{"compound": "tetragonal La2CuIrAs2O2", "space_group": "P-4m2, No. 115", "system": "(001)-plane biaxial strain: -4.5%, cell clamped out of plane", "method": "DFT-r2SCAN", "mean nearest-neighbor separation [Å]": 2.372, "minimum first-shell coordination distance d_min of Ir [Å]": 2.411, "maximum first-shell Ir–neighbour separation r_max [Å]": 2.411}
{"compound": "monoclinic Pt2AgNiSi4", "space_group": "Pm, No. 6", "system": "(001)-plane biaxial strain: +3%, cell clamped out of plane", "method": "DFT-r2SCAN", "mean nearest-neighbor separation [Å]": 2.408, "minimum first-shell coordination distance d_min of Ni [Å]": 2.383, "maximum first-shell Ni–neighbour separation r_max [Å]": 3.028}
{"compound": "orthorhombic TiGa2", "space_group": "Cmmm, No. 65", "system": "+2.4% [010] uniaxial strain, lateral dimensions fixed", "method": "DFT-r2SCAN", "mean nearest-neighbor separation [Å]": 2.676, "minimum first-shell coordination distance d_min of Ti [Å]": 2.692, "maximum first-shell Ti–neighbour separation r_max [Å]": 3.123}
{"compound": "trigonal BaAg2C2O6", "space_group": "P-3, No. 147", "system": "at the lattice parameters of PbAg2C2O6", "method": "r2SCAN+rVV10", "mean nearest-neighbor separation [Å]": 1.581, "⟨d⟩ from the Ba site to its 6 NNs [Å]": 2.596}
{"compound": "rhombohedral LuSiO", "space_group": "R-3m, No. 166", "system": "[11-20], [1-100] shear strain component = +2.25%", "method": "DFT-HSE06", "mean nearest-neighbor separation [Å]": 2.258, "minimum first-shell coordination distance d_min of O [Å]": 2.209, "maximum first-shell O–neighbour separation r_max [Å]": 2.261}
{"compound": "cubic rubidium chloride (RbCl)", "space_group": "Fm-3m, No. 225", "system": "at the lattice parameters of KCl", "method": "DFT-PBEsol", "mean nearest-neighbor separation [Å]": 3.124, "⟨d⟩ from the Rb site to its 6 NNs [Å]": 3.124}
{"compound": "orthorhombic Ti2NbN3", "space_group": "Immm, No. 71", "system": "(010)-plane biaxial strain: -3%, cell clamped out of plane", "method": "DFT-r2SCAN", "mean nearest-neighbor separation [Å]": 2.065, "minimum first-shell coordination distance d_min of N [Å]": 2.044, "maximum first-shell N–neighbour separation r_max [Å]": 2.153}
{"compound": "tetragonal TiCr5Al2", "space_group": "P-4m2, No. 115", "method": "DFT-r2SCAN", "remark": "doubtful", "mean nearest-neighbor separation [Å]": 2.372}
{"compound": "orthorhombic Ca2Bi2S7", "space_group": "Imma, No. 74", "system": "at the lattice parameters of Sr2Bi2S7", "method": "DFT-r2SCAN", "mean nearest-neighbor separation [Å]": 2.656, "⟨d⟩ from the Ca site to its 8 NNs [Å]": 3.052}
{"compound": "orthorhombic CoPt2", "space_group": "Immm, No. 71", "system": "↑↓↑↓ spin order", "method": "DFT-PBEsol", "mean nearest-neighbor separation [Å]": 2.641}
{"compound": "tetragonal TiGeO4", "space_group": "I-4, No. 82", "method": "DFT-r2SCAN", "remark": "doubtful: two programs disagree under PBEsol", "mean nearest-neighbor separation [Å]": 1.749, "length of lattice vector a [Å]": 5.521}
{"compound": "monoclinic TiMn2Te6", "space_group": "C2/m, No. 12", "system": "[010], [001] shear strain component = +1.5%", "method": "rev-vdW-DF2", "mean nearest-neighbor separation [Å]": 2.661, "minimum first-shell coordination distance d_min of Te [Å]": 2.648, "maximum first-shell Te–neighbour separation r_max [Å]": 2.768}
{"compound": "monoclinic AuCu5", "space_group": "P21/m, No. 11", "system": "at the lattice parameters of AuZn5", "method": "DFT-r2SCAN", "mean nearest-neighbor separation [Å]": 2.615, "⟨d⟩ from the Cu site to its 12 NNs [Å]": 2.765}
{"compound": "tetragonal YSc2As3", "space_group": "I4/mmm, No. 139", "system": "at the lattice parameters of YSc2Sb3", "method": "DFT-PBEsol", "mean nearest-neighbor separation [Å]": 2.867, "⟨d⟩ from the As site to its 6 NNs [Å]": 2.961}
{"compound": "hexagonal Nb3Ni2", "space_group": "P63/mmc, No. 194", "system": "at the lattice parameters of Nb3Pt2", "method": "DFT-r2SCAN", "mean nearest-neighbor separation [Å]": 2.614, "⟨d⟩ from the Ni site to its 8 NNs [Å]": 2.695}
{"compound": "monoclinic Ag2YGaGeO6", "space_group": "C2, No. 5", "system": "at the lattice parameters of Ag2InGaGeO6", "method": "DFT-r2SCAN", "mean nearest-neighbor separation [Å]": 1.973, "⟨d⟩ from the Y site to its 6 NNs [Å]": 2.230}